DFT results

r²SCAN predicts that the point defect Ta$_{\mathrm{Zr}}$ (site 1 of 2) in ordered ZrPtSe$_{3.5}$Te$_{0.5}$ (space group P3m1) (1 in 6) has a mean density of states in a window of roughly ±0.4 eV centred on E$_F$ of 0.235 states/eV per atom. DFT-LDA gives La2Sb (space group P4/nmm) a mean density of states in a window of roughly ±0.4 eV centred on E$_F$ of 1.250 states/eV per atom. HSE predicts that the point defect Sc$_{\mathrm{Ta}}$ (site 1 of 2) in Ta$_3$Mo$_{13}$ (space group Amm2) (1 in 6) has a mean density of states in a window of roughly ±0.4 eV centred on E$_F$ of 0.420 states/eV per atom. DFT-LDA gives the point defect V$_{\mathrm{Zr}}^{×}$ in Zr$_2$Pd$_9$Cu (space group P4/mmm) (24-atom cell) a mean density of states in a window of roughly ±0.4 eV centred on E$_F$ of 0.898 states/eV per atom. DFT-LDA predicts that Ni substituting for Pd (site 2 of 2) in MnFe2Co4Pd2 (space group P3m1) (12.5% Ni) has a mean density of states in a window of roughly ±0.4 eV centred on E$_F$ of 1.308 states/eV per atom, a spin polarisation near the Fermi level of -37.40 %, a total spin magnetic moment of the cell of 62.72 Bohr magnetons and a largest atomic spin magnetic moment of 2.891 Bohr magnetons. HSE gives the point defect In$_{\mathrm{Sn}}^{×}$ (5-fold site) in ordered BaIn$_2$Ge$_{0.5}$Sn$_{1.5}$ (space group P-4m2) (30-atom cell) a mean density of states in a window of roughly ±0.4 eV centred on E$_F$ of 0.284 states/eV per atom. HSE predicts that the point defect V$_{\mathrm{Sr}}^{×}$ in Sr$_2$Au$_6$Ge$_3$ (space group P31m) (33-atom cell) has a mean density of states in a window of roughly ±0.4 eV centred on E$_F$ of 0.348 states/eV per atom. r2SCAN+SOC predicts that the point defect Ag$_{\mathrm{Zn}}$ (site 1 of 5) in IrZn$_{15}$ (space group P-6m2) (1 in 45) has a mean density of states in a window of roughly ±0.4 eV centred on E$_F$ of 0.229 states/eV per atom. GGA-PBEsol gives the point defect Co$_{\mathrm{Pt}}$ in MgLaPtGe$_2$ (space group I-4m2) (1 in 5) a mean density of states in a window of roughly ±0.4 eV centred on E$_F$ of 0.336 states/eV per atom. DFT-LDA gives the point defect B$_{\mathrm{i}}^{×}$ in ordered Hf$_{0.5}$Zr$_2$Ti$_{0.5}$Si$_2$ (space group P4/m) (30-atom cell) a mean density of states in a window of roughly ±0.4 eV centred on E$_F$ of 0.675 states/eV per atom. HISS gives the point defect Sc$_{\mathrm{Ga}}^{×}$ (4-fold site) in Sr$_2$ScAu$_4$Ga$_3$ (space group P-4m2) (30-atom cell) a mean density of states in a window of roughly ±0.4 eV centred on E$_F$ of 0.458 states/eV per atom. GGA-PBEsol predicts that ordered W$_{0.5}$Mo$_{0.5}$Al$_5$ (space group P312) has a mean density of states in a window of roughly ±0.4 eV centred on E$_F$ of 0.194 states/eV per atom. HSE gives the point defect Pt$_{\mathrm{Ag}}$ in Ba$_3$MgAg$_2$ (space group P4/mmm) (1 in 8) a mean density of states in a window of roughly ±0.4 eV centred on E$_F$ of 0.779 states/eV per atom. HSE gives the point defect Be$_{\mathrm{Cr}}$ (12-fold site) in Cr$_{23}$C$_6$ (space group Fm-3m) (1 in 23) a mean density of states in a window of roughly ±0.4 eV centred on E$_F$ of 0.448 states/eV per atom. HSE03 predicts that Al substituting for Cu (12-fold site) in Ti3Cu3O (space group Fd-3m) (1 in 12) (remark: doubtful: the average over energy may be far from the value at the Fermi level itself, and can even change the other way) has a mean density of states in a window of roughly ±0.4 eV centred on E$_F$ of 0.664 states/eV per atom. HSE gives the point defect Ga$_{\mathrm{In}}$ (6-fold site) in In$_3$S$_4$ (space group I4$_1$/amd) (1 in 12) a mean density of states in a window of roughly ±0.4 eV centred on E$_F$ of 0.266 states/eV per atom.